Simulation summary

MgYAu2 (P4/mmm, No. 123)
functional: PBEsol
remark: without LO-TO splitting
highest Γ-point phonon frequency: 238 cm-1

HfTi5Ga6 (Immm, No. 71)
functional: SevenNet-0 (machine-learned potential)
remark: without LO-TO splitting
highest Γ-point phonon frequency: 224 cm-1

Mg2MnNi3 (P6_3/mmc, No. 194)
functional: PET-OMat-S (machine-learned potential)
remark: without LO-TO splitting
highest Γ-point phonon frequency: 330 cm-1

Sc2CuGe2 (C2/m, No. 12)
functional: MACE-MPA-0 (machine-learned potential)
remark: without LO-TO splitting
highest Γ-point phonon frequency: 244 cm-1

CaAuAgIn (F-43m)
functional: PET-OMAD-S (machine-learned potential)
remark: without LO-TO splitting
highest Γ-point phonon frequency: 206 cm-1

GaGeSb (R-3m, No. 166)
functional: PBEsol
remark: without LO-TO splitting
highest Γ-point phonon frequency: 248 cm-1

Ru2CuAl3 (P4/mmm)
functional: PBEsol
remark: without LO-TO splitting
highest Γ-point phonon frequency: 377 cm-1

Al3PAsSb (C222_1, No. 20)
functional: PBEsol
remark: without LO-TO splitting
highest Γ-point phonon frequency: 414 cm-1

Ba2MgSeO6 (Fm-3m, No. 225)
functional: PBEsol
remark: without LO-TO splitting
highest Γ-point phonon frequency: 664 cm-1

Ti4AgAl5 (P4/mmm, No. 123)
functional: PBEsol
remark: without LO-TO splitting
highest Γ-point phonon frequency: 310 cm-1

Mg7InSn2 (I4/mmm, No. 139)
functional: PET-OMat-S (machine-learned potential)
remark: without LO-TO splitting
highest Γ-point phonon frequency: 247 cm-1

Zr2Pd2Au (Cmcm)
functional: EAM (force field)
remark: without LO-TO splitting
highest Γ-point phonon frequency: 187 cm-1

PdNi3GeSi (P3m1, No. 156)
functional: PET-OMat-S (machine-learned potential)
remark: without LO-TO splitting
highest Γ-point phonon frequency: 351 cm-1

Ta2Mo (P-3m1, No. 164)
functional: PBEsol
remark: without LO-TO splitting
highest Γ-point phonon frequency: 216 cm-1

Hf2TaAu (P4/mmm, No. 123)
functional: PET-MAD-S 1.6 (machine-learned potential)
remark: doubtful: it relaxed to a cell whose proportions differ from the given one's by over 8%; without LO-TO splitting
highest Γ-point phonon frequency: 154 cm-1

CsPbTlBr6 (P312)
functional: SevenNet-0 (machine-learned potential)
remark: without LO-TO splitting
highest Γ-point phonon frequency: 127 cm-1

In4S3Se3 (Pm, No. 6)
functional: rVV10
remark: without LO-TO splitting
highest Γ-point phonon frequency: 321 cm-1

PdNiSb (F-43m, No. 216)
functional: MACE-MPA-0 (machine-learned potential)
remark: without LO-TO splitting
highest Γ-point phonon frequency: 197 cm-1

InBP2 (P3m1, No. 156)
functional: PBEsol
remark: without LO-TO splitting
highest Γ-point phonon frequency: 696 cm-1

MgRhNiIn (F-43m, No. 216)
functional: PET-OMat-S (machine-learned potential)
remark: without LO-TO splitting
highest Γ-point phonon frequency: 273 cm-1

BeZnS2 (Cm, No. 8)
functional: PET-OMat-S (machine-learned potential)
remark: without LO-TO splitting
highest Γ-point phonon frequency: 553 cm-1

CaCu2Al (P6_3/mmc, No. 194)
functional: PBEsol
remark: without LO-TO splitting
highest Γ-point phonon frequency: 342 cm-1

WNi2 (P6/mmm)
functional: MEAM (force field)
remark: without LO-TO splitting
highest Γ-point phonon frequency: 1164 cm-1

CoCu2Al (R3m, No. 160)
functional: EAM (force field)
remark: without LO-TO splitting
highest Γ-point phonon frequency: 290 cm-1